Computed values

gaseous AsH2, name: arsenic dihydride by binary-encounter-Bethe (BEB) theory on Hartree-Fock orbitals with an ωB97M-V threshold (remark: this method missed its lab check) → peak total electron-impact ionization cross section 5.07 Å²
gaseous Al(NCO)2, name: bis(isocyanato)aluminium by binary-encounter-Bethe (BEB) theory on G0W0 levels//ωB97X-D3(BJ) (remark: this method missed its lab check) → peak total electron-impact ionization cross section 11.9 Å²
gaseous GaH(NMe3), name: hydrido(trimethylamine)gallium by binary-encounter-Bethe (BEB) theory on G0W0 levels//ωB97X-D3(BJ) (remark: this method missed its lab check) → peak total electron-impact ionization cross section 15.9 Å²
gaseous SiCl(NCO), name: chloro(isocyanato)silicon by binary-encounter-Bethe (BEB) theory on Hartree-Fock orbitals with an ωB97M-V threshold (remark: this method missed its lab check) → peak total electron-impact ionization cross section 9.86 Å²
gaseous WCl5(OH2), name: aquapentachlorotungsten by binary-encounter-Bethe (BEB) theory on G0W0 levels//ωB97X-D3(BJ) (remark: not checked against measurements) → peak total electron-impact ionization cross section 25.0 Å², electron energy at the peak of the ionization cross section 70 eV
gaseous CHClI, name: chloroiodomethyl radical by binary-encounter-Bethe (BEB) theory on G0W0 levels//ωB97X-D3(BJ) (remark: this method missed its lab check) → peak total electron-impact ionization cross section 11.2 Å²
gaseous AsMe2(iPr), name: isopropyldimethylarsine by binary-encounter-Bethe (BEB) theory on G0W0 levels//ωB97X-D3(BJ) (remark: this method missed its lab check) → peak total electron-impact ionization cross section 20.0 Å²
gaseous InCl2(OH2), name: aquadichloroindium by binary-encounter-Bethe (BEB) theory on Hartree-Fock orbitals with an ωB97M-V threshold (remark: this method missed its lab check) → peak total electron-impact ionization cross section 12.2 Å²
gaseous In(OiPr), name: isopropoxoindium by binary-encounter-Bethe (BEB) theory on G0W0 levels//ωB97X-D3(BJ) (remark: this method missed its lab check) → peak total electron-impact ionization cross section 15.4 Å²
gaseous ZnEt(NMe2), name: (dimethylamido)(ethyl)zinc by binary-encounter-Bethe (BEB) theory on G0W0 levels//ωB97X-D3(BJ) (remark: this method missed its lab check) → peak total electron-impact ionization cross section 17.8 Å²
gaseous GeClBr3, name: tribromochlorogermane by binary-encounter-Bethe (BEB) theory on Hartree-Fock orbitals with an ωB97M-V threshold (remark: this method missed its lab check) → peak total electron-impact ionization cross section 16.8 Å²